MACE-MPA-0 (machine-learned potential) gives Cu4Pd3Pt (P4/mmm) (P4/mmm order with 33% unlike pairs) an energy per atom referenced to the Im-3m atomic arrangement of 4.505 meV per atom.

PET-OMAD-S (machine-learned potential) gives Ni3AgIn4 (P4/mmm) (P4/mmm order with 33% unlike pairs) an energy per atom referenced to the Im-3m atomic arrangement of -27.38 meV per atom.

PET-OMat-S (machine-learned potential) predicts that V4MnMo3 (P4/mmm) (P4/mmm order with 50% unlike pairs) has an energy per atom referenced to the Im-3m atomic arrangement of -4.323 meV per atom.